First-principles data

Formula & Symmetry & Case & Method & Remark & Result \\
\hline
ScPd & Pm-3m & - & LAK & not checked against measurements & ρ₀ × λ, isotropic constant electron mean free path 7.84 ×10⁻¹⁶ Ω m² \\
Ca5Ir & Pnma & r2SCAN structure, axes c < a < b & GGA-PBEsol & - & ρλ along the a axis at constant λ 31.9 ×10⁻¹⁶ Ω m²; ρ₀λ product along b (constant mean free path approximation) 32.0 ×10⁻¹⁶ Ω m²; (ρ₀λ)_c, constant mean free path 29.9 ×10⁻¹⁶ Ω m²; resistivity × mean free path (constant MFP, based on direction-averaged conductivity) 31.2 ×10⁻¹⁶ Ω m² \\
Rh$_{5}$Ga$_{2}$As & Pbam & relaxed using the r2SCAN functional, c the shortest axis and b the longest & r²SCAN & - & ρλ along the a axis at constant λ 19.1 ×10⁻¹⁶ Ω m²; ρ₀λ product along b (constant mean free path approximation) 21.2 ×10⁻¹⁶ Ω m²; (ρ₀λ)_c, constant mean free path 14.3 ×10⁻¹⁶ Ω m²; resistivity × mean free path (constant MFP, based on direction-averaged conductivity) 17.7 ×10⁻¹⁶ Ω m² \\
MgPd5P & P4/mmm & r2SCAN structure & LAK & - & ρλ along the a axis at constant λ 21.1 ×10⁻¹⁶ Ω m²; (ρ₀λ)_c, constant mean free path 13.9 ×10⁻¹⁶ Ω m²; resistivity × mean free path (constant MFP, based on direction-averaged conductivity) 18.0 ×10⁻¹⁶ Ω m² \\
YAl$_{2}$Si$_{2}$ & P$\bar{3}$m1 & after r2SCAN structural relaxation & r²SCAN & - & ρλ along the a axis at constant λ 12.5 ×10⁻¹⁶ Ω m²; (ρ₀λ)_c, constant mean free path 103 ×10⁻¹⁶ Ω m²; resistivity × mean free path (constant MFP, based on direction-averaged conductivity) 17.6 ×10⁻¹⁶ Ω m² \\
NbRuB & Pmma & structure optimized with r2SCAN, axes chosen so that a > c > b & r2SCAN+SOC & - & ρλ along the a axis at constant λ 24.7 ×10⁻¹⁶ Ω m²; ρ₀λ product along b (constant mean free path approximation) 7.90 ×10⁻¹⁶ Ω m²; (ρ₀λ)_c, constant mean free path 35.5 ×10⁻¹⁶ Ω m²; resistivity × mean free path (constant MFP, based on direction-averaged conductivity) 15.4 ×10⁻¹⁶ Ω m² \\
WBe$_{12}$ & I4/mmm & after r2SCAN structural relaxation & GGA-PBEsol & - & ρλ along the a axis at constant λ 28.4 ×10⁻¹⁶ Ω m²; (ρ₀λ)_c, constant mean free path 16.1 ×10⁻¹⁶ Ω m²; resistivity × mean free path (constant MFP, based on direction-averaged conductivity) 22.6 ×10⁻¹⁶ Ω m² \\
LuRu & Pm$\bar{3}$m & after r2SCAN structural relaxation & HSE06 & - & ρ₀ × λ, isotropic constant electron mean free path 7.69 ×10⁻¹⁶ Ω m² \\
MgNiGe & Pnma & - & TASK & not checked against measurements & ρλ along the a axis at constant λ 24.7 ×10⁻¹⁶ Ω m²; ρ₀λ product along b (constant mean free path approximation) 9.60 ×10⁻¹⁶ Ω m²; (ρ₀λ)_c, constant mean free path 14.9 ×10⁻¹⁶ Ω m²; (ρ₀λ)_avg, average over transport directions, constant mean free path 14.2 ×10⁻¹⁶ Ω m² \\
beta1-Cu$_{3}$Al & - & - & RPBE & not checked against measurements; the lattice has imaginary phonons at 295 K in one or more functionals & ρ₀ × λ, isotropic constant electron mean free path 7.38 ×10⁻¹⁶ Ω m² \\
Li$_{2}$La$_{2}$Ge$_{3}$ & Cmcm & crystal structure from r2SCAN, cell edges a, c, b in order of increasing length & GGA-PBEsol & - & ρλ along the a axis at constant λ 52.2 ×10⁻¹⁶ Ω m²; ρ₀λ product along b (constant mean free path approximation) 137 ×10⁻¹⁶ Ω m²; (ρ₀λ)_c, constant mean free path 54.5 ×10⁻¹⁶ Ω m²; resistivity × mean free path (constant MFP, based on direction-averaged conductivity) 66.9 ×10⁻¹⁶ Ω m² \\
Sc$_{9}$Ni$_{5}$Ge$_{8}$ & Immm & r2SCAN-optimized geometry with lattice parameters a < b < c & r2SCAN+SOC & - & ρλ along the a axis at constant λ 14.2 ×10⁻¹⁶ Ω m²; ρ₀λ product along b (constant mean free path approximation) 36.7 ×10⁻¹⁶ Ω m²; (ρ₀λ)_c, constant mean free path 60.1 ×10⁻¹⁶ Ω m²; resistivity × mean free path (constant MFP, based on direction-averaged conductivity) 26.2 ×10⁻¹⁶ Ω m² \\